DFT results

second transition state in the aqueous cleavage of the Si-N bond of SiF2-NH in the ring SiF2NH(SiH2NH)2 (a cluster model of silicon nitride) by HF, 3 further explicit waters, etchant at 1 mol/L, associative path; at this point: 2 H transfers by ωB97M-V/SMD//B3LYP-D4 -> Wiberg index of the scissile Si–N bond to the leaving group 0.68, central Si atomic charge (IAO) 1.91 e, intrinsic atomic orbital (IAO) charge of the departing nitrogen -1.16 e
the aqueous cleavage of the In-O bond of In(OH)2(H2O)-OZn(OH)(H2O)2 (a cluster model of an oxide of In, Ga, Zn or Sn, such as IGZO or ITO) by water, 3 further explicit waters, in pure water, hydrolysis by PBE0-D3(BJ)/SMD//B3LYP-D4 (remark: this method missed its lab check; the change with temperature is unreliable; the metal has fewer neighbors than in many solids, so may react far more easily than its film; the metal may hold too few waters; ωB97M-V's barriers on metals are below measured ones; forms with a further bridge, which can be much lower, were left out) -> log10 of the Eyring rate constant per bond (s⁻¹) in pure water at 80 °C 7.1, log10 of the Eyring rate constant per bond (s⁻¹) in pure water at 160 °C 6.9
the gas-phase protolysis RuCp2 + HCOOH → Ru(HCOO)Cp + CpH by transition-state theory with Eckart tunneling on ωB97M-V//ωB97X-D3(BJ) (remark: this method missed its lab check on rates) -> log10 of the fraction of collisions leading to reaction at 100 °C (high-pressure limit) -31.1, log10 of the fraction of collisions leading to reaction at 200 °C (high-pressure limit) -25.4, log10 of the fraction of collisions leading to reaction at 300 °C (high-pressure limit) -21.7, log10 of the fraction of collisions leading to reaction at 400 °C (high-pressure limit) -19.1
gaseous Ir(OAc)⁻, doublet, rearranged, anion of: (acetato)iridium by ωB97X-D3(BJ) (remark: a ground state's spin is unsure) -> charge on the Ir atom from Hirshfeld population analysis (HPA) -0.42 e, Hirshfeld spin population on the Ir atom 1.00
cubic NiAl [Pm-3m], [1-10]-oriented step edge on the (110) face, unreconstructed single-layer step, vicinal (3 3 -1) surface, terrace width 8.6 Å, second most stable edge termination in PBEsol at mid-range chemical potentials, lowest-coordinated atom Ni (CN 7), deficit of 0.5 Al atoms per period relative to bulk and terraces, for the Al atom with CN 11 (cutoff 2.98 Å) by DFT-PBEsol -> outward displacement from the bulk position normal to the vicinal surface 0.15 Å, mean bond strain with respect to the bulk crystal 1.1 %
(101) face of alpha-cristobalite SiO2 with 2.4 O-bound trimethylsilyl groups and 2.4 OH groups per square nanometre, surface C atom (bonded to 3 H, and to C of the adsorbate; 0.2 Å below the adsorbate-free surface's top heavy atom) beside reacted acetic acid (turned into C3H7O2 (with CH3 from the slab, on Si)), at a coverage of 0.61/nm² by r2SCAN on r2SCAN+rVV10 geometries (remark: one of several forms of this termination; other products may be lower) -> Bader effective charge of carbon in the ground state 0.02 e, final-state partial charge on C from Bader analysis, including the charge of the core hole -1.10 e
Ge in place of one Si atom 0.6 Å below the Si-terminated C54-TiSi2(111) surface, axes a < b < c by BEEF-vdW on rescaled rev-vdW-DF2 geometries (remark: the same calculation in rev-vdW-DF2 missed its lab check on pure metals; the clean surface is partly reconstructed) -> E_f(Ge_Si) with respect to solid Ge and Si -0.07 eV, E_seg (vs. equivalent site 4.4 Å deep, negative when this site is preferred) -0.47 eV
bare (0001)-oriented ruthenium surface, ordered monolayer of the alkyne C8H6 (R-C≡CH → RCC* + ½ H2, R = phenyl), molecules packed at 3.17 per nm², 1 to a cell by rev-vdW-DF2 (remark: this kind of calculation missed its lab check) -> d_SAM (top uncoated-surface atom to top adsorbate atom, excl. H) 5.1 Å
wurtzite BeO, substitutional boron on the beryllium site, charge +1, atom: Be with 4 O at 1.63 to 1.72 Å, 2.7 Å from the defect by r2SCAN ΔSCF (remark: such values missed their lab check, which had only other elements) -> Be 1s core-level shift relative to the perfect crystal 0.81 eV, Be 1s initial-state CLS vs. defect-free bulk 0.81 eV, core-hole screening component of the beryllium 1s XPS chemical shift vs. the defect-free crystal 0.00 eV
the gas-phase reaction TiCl4 + H2 → TiHCl3 + HCl by PBE0-D3(BJ) -> magnitude of the imaginary vibrational frequency at the first-order saddle point 130 cm⁻¹, TS H-H distance (bond cleaved) 1.442 Å, breaking Ti-Cl bond length in the transition state 2.850 Å, Cl-H distance of the forming bond at the TS 1.332 Å, Ti-H distance of the forming bond at the TS 1.711 Å
gas-phase ion-pair formation e⁻ + FeCpEt(CO) → FeCp(CO)⁺ + C2H5⁻ + e⁻ by PBE0-D3(BJ)//ωB97X-D3(BJ) (remark: not checked against measurements; a ground state's spin is unsure) -> thermochemical onset at 0 K 8.90 eV
the aqueous cleavage of the Si-Si bond of SiH-Si across the dimer of a nine-atom cage cut from Si(100) and capped with H (a cluster model of silicon) by OH⁻, 3 further explicit waters, etchant at 1 mol/L, associative path by ωB97M-V/SMD//B3LYP-D4 (remark: this method missed its lab check) -> gas-phase electronic contribution to the activation free energy at 25 °C -102.2 kJ/mol, continuum solvation correction ΔΔG_solv to the free-energy barrier at 25 °C 82.0 kJ/mol, ΔZPE term of the free-energy barrier ΔG‡ at 25 °C 11.1 kJ/mol, thermal contribution to the activation enthalpy (excluding zero-point energy) at 25 °C -1.9 kJ/mol, entropy term (-TΔS) of the free energy barrier at 25 °C 59.4 kJ/mol
amorphous In-Ga-Zn oxide (In:Ga:Zn = 2:1:1), Zn atom (bonded to 4 O; to 5 O without the defect; 2.11 Å from the defect) at interstitial H (charge -1; as a hydroxyl; nearest metals Zn at 2.1 Å, Zn at 2.3 Å, Ga at 2.3 Å, In at 2.7 Å and In at 3.0 Å) by DFT (r2SCAN) (remark: not checked against measurements; a learned potential made the glass; it may ionize in a larger cell; metals trap two of the electrons, and in HSE06 such forms are almost never as stable as charge +1; without the cell's charged background, about 0.2 eV higher per unit of positive charge; with the core hole its sign may differ) -> initial-state Zn 1s core-level binding energy shift relative to the Zn average in the defect-free film 0.20 eV, initial-state zinc 1s core-electron binding energy minus that of the same atom without the defect 0.49 eV
BaPd2Sb2 [P4/nmm], r2SCAN structure by r2SCAN + Boltzmann transport with a constant mean free path (remark: this method missed its lab check; the bands' parts of the mean Hall coefficient nearly cancel, so unequal scattering could change even its sign; so anisotropic that a polycrystal's value can lie far from the mean) -> ordinary Hall coefficient for B ∥ a and ω_cτ ≪ 1 at 295 K (R_H < 0 for electrons) 2.22 ×10⁻¹⁰ m³/C, normal Hall coefficient at 295 K in a weak magnetic field parallel to c (negative for n-type conduction) -1.66 ×10⁻¹⁰ m³/C, direction-averaged initial slope dρ_H/dB of the ordinary Hall resistivity at 295 K (negative if electron-like) 0.928 ×10⁻¹⁰ m³/C
trigonal Nb2N [P-31m], hydrogen trapped by the nitrogen vacancy, lowest-energy N site by RPBE on rescaled r2SCAN geometries (remark: not checked against measurements) -> log10 of the vacancy-to-host-atom ratio at which half of the hydrogen is trapped at 100 °C -8.3, log10 of the vacancy-to-host-atom ratio at which half of the hydrogen is trapped at 400 °C -4.8, log10 of the vacancy-to-host-atom ratio at which half of the hydrogen is trapped at 800 °C -3.2
hydrogen interstitial near the heterointerface of an amorphous ZrO2 film on amorphous Al2O3, 2.2 Å from interface 1 in a-Al2O3, bonded to 1 O for q = +1 and to 1 Al for q = -1 by TASK (remark: one site in one model; the same calculation in HSE06 missed its lab check) -> E(+1/-1) − E_V, with E_V of amorphous ZrO2 3.92 eV
tetragonal (P42/nmc) ZrO2 with Mo on 6.25% of the cation sites and compensating vacancies on 3.12% of the cation sites, stress-free, one quasi-random Zr29Mo2O64 cell by hybrid DFT (HSE06) (remark: not checked against measurements; the tetragonal cell is distorted, and is tetragonal only on average) -> calculated E_g (counting any defect levels) 3.80 eV
gaseous ZrFCl2, name: dichlorofluorozirconium by ωB97M-V//ωB97X-D3(BJ) -> cation relaxation energy (E_relaxed − E_neutral geometry) -0.24 eV
gas-phase electron-impact dissociative ionization CCl2I + e⁻ → Cl⁺ + CClI + 2e⁻ by r2SCAN-D4//ωB97X-D3(BJ) (remark: not checked against measurements) -> thermochemical onset at 0 K 16.18 eV
B-doped wurtzite Al0.67Sc0.33N with B on 16.7% of cation sites, film orientation (0001), -1% biaxial strain, single quasi-random Al24Sc16B8N48 supercell, mono-domain by DFT-PBEsol (remark: not checked against measurements) -> C11 278 GPa, C12 152 GPa, C13 125 GPa, C33 205 GPa, C44 85 GPa
reaction SiH3OC(CH3)(CHC(CH3)(O))* → acac* + SiH3* on Sc/Si-terminated ScSi(010) (axes c < a < b), acac: acetylacetonate by harmonic transition-state theory on rev-vdW-DF2 (remark: this method missed its lab check on barriers; the program warned about an electronic state; a lower, chelated state may have been missed; it probably has a faster way to split) -> log10 of the rate constant of the forward reaction in s⁻¹ at 200 °C 11.3, log10 of the rate constant of the forward reaction in s⁻¹ at 300 °C 11.6, log10 of the rate constant of the forward reaction in s⁻¹ at 400 °C 11.9
isolated neutral Br–Tl diatomic system, ΔE = E_pair − ΣE_atom, lowest electronic state identified by scalar-relativistic ωB97M-V (remark: not checked against measurements; lacks spin-orbit coupling, which matters here) -> energy relative to the separated atoms at R = 1.8 Å 5.461 eV, energy relative to the separated atoms at R = 2 Å -0.104 eV, energy relative to the separated atoms at R = 2.2 Å -2.633 eV
gaseous tetraethoxygermane (Ge(OEt)4), Ge atom (bonded to 4 O), molecule in isolation by r2SCAN on r2SCAN+rVV10 geometries -> Bader effective charge of germanium in the ground state 2.42 e, final-state partial charge on Ge from Bader analysis, including the charge of the core hole 2.68 e
halite-structured Al0.75Sc0.25N with a cation-site Zn occupancy of 4.17% and an anion-site O occupancy of 4.17%, zero external stress, random alloy modelled by one Al34Sc12Zn2N46O2 SQS by DFT-PBEsol (remark: not checked against measurements) -> cell length a 4.182 Å